Simulation summary

We ran scalar-relativistic MP2 on a two-atom system of uncharged Li and Ta in free space (lowest-lying state found, central collision (b = 0), energy in the centre-of-mass frame) (remark: not checked against measurements; lacks spin-orbit coupling, which matters here) and found that its distance of closest approach at 1 eV is 1.848 Å, its distance of closest approach at 3 eV is 1.567 Å, its distance of closest approach at 10 eV is 1.241 Å, its distance of closest approach at 30 eV is 0.995 Å and its distance of closest approach at 100 eV is 0.738 Å.